Calculated properties

the reaction Al(acac)Cl* → Al(acac)* + Cl* on Al/Rh-terminated RhAl(110), acac: acetylacetonate; r2SCAN+rVV10//rev-vdW-DF2 (remark: this method puts whole depositions too far uphill); reaction energy with each species adsorbed separately 0.21 eV
bare W(110), reaction Ru(tmm)(CO)3 → C7H5O3Ru* + H* (by C-H scission; Ru(tmm)(CO)3 = tricarbonyl(trimethylenemethane)ruthenium) at a full inhibitor layer of butylphosphonic acid (bound by BuPO3H2 → PC4H10O3* + ½ H2; 5.4 per nm²), less one molecule per cell,, 1.48 nm² cell; rev-vdW-DF2//r2SCAN+rVV10 (remark: not checked against measurements; the reference layer relaxed to a lower form); ΔE_rxn (separated reactants → adsorbed products) 1.57 eV
amorphous SiO2 with 4.1 OH/nm², reaction O-[C3H9Si]* + HfCp2Cl2 → O-Hf(C5H5)2Cl* + [C3H9Si]Cl (HfCp2Cl2 = dichlorobis(cyclopentadienyl)hafnium) at a full inhibitor layer of (dimethylamino)trimethylsilane (bound by SiMe3(NMe2) + H* → SiC3H9* + C2H7N; 2.8 per nm²), lateral cell area: 1.45 nm²; r2SCAN+rVV10 (remark: not checked against measurements; one patch of a glass that a learned potential made; the slab has a lower form); ΔE_rxn (separated reactants → adsorbed products) 0.31 eV; ΔE_rxn (separated reactants → separated products) 0.32 eV
a-SiBCN containing 8 at.% H (Si28B24N54C8H10 cell), reaction B-C + NH3 → B-NH2 + H-C of one molecule with one B-C bond, at one 1.64 Å bond picked for a low transition state and for a low product, with the attacked B bonded to 1 N and 2 C, and the leaving C to 2 B and 2 Si at angles of 91°, 117° and 121° to the bond; r2SCAN on r2SCAN+rVV10 geometries (remark: the same calculation in r2SCAN+rVV10 missed its lab check on reaction energies; the glass is a bond-switching model; this glass's gap and easiest reactions may be those of defects); ΔE_rxn (vs. free molecule + empty glass, negative = favourable) -1.80 eV
dissociation of adsorbed CH2NH into adsorbed CHNH and H on Ni(111); RPBE//rev-vdW-DF2 (remark: not checked against measurements); reaction energy with each species adsorbed separately -0.31 eV
amorphous MgSiO3, reaction Mg-O + H2O → Mg-OH + H-O of one molecule with one Mg-O bond, mean over 3 typical bonds; r2SCAN on r2SCAN+rVV10 geometries (remark: the same calculation in r2SCAN+rVV10 missed its lab check on reaction energies; a learned potential made the glass; the search is unsure in glasses with a metal; many such bonds gave no path; at some sites the attacked bond doesn't fully break; at some sites the product is barely a minimum); ΔE_rxn (vs. free molecule + empty glass, negative = favourable) 0.70 eV
surface step MoCl5* + H* ⟶ MoCl4* + HCl* on Mo3Si(110) terminated by Si; rev-vdW-DF2 (remark: this method puts whole depositions too far uphill); reaction energy with each species adsorbed separately 0.44 eV
amorphous MoO3 with 4.1 OH/nm² (model of the native oxide on Mo), reaction O-H* + HfCp2Me2 → O-Hf(C5H5)2Me* + CH4 (HfCp2Me2 = bis(cyclopentadienyl)dimethylhafnium), lateral cell area: 1.46 nm²; optB88-vdW//r2SCAN+rVV10 (remark: not checked against measurements; one patch of a glass that a learned potential made); ΔE_rxn (separated reactants → separated products) -2.89 eV